Computed values

According to HSE06 hybrid DFT, ScGaB2O6 in R-3, no. 148 (fixed LuScB2O6 cell) has an average electron effective mass of 1.62 m_e. At the rVV10 level, FeN3O3Br in P63mc, no. 186 (remark: doubtful) shows an average electron effective mass of 5.53 m_e. At the HSE06 hybrid DFT level, RbCN in Pmmn, no. 59 (remark: doubtful) shows an average electron effective mass of 1.15 m_e. According to DFT (PBEsol), CaCO3 in Pmmn (on the lattice of SrCO3) (remark: doubtful) has an average electron effective mass of 1.97 m_e.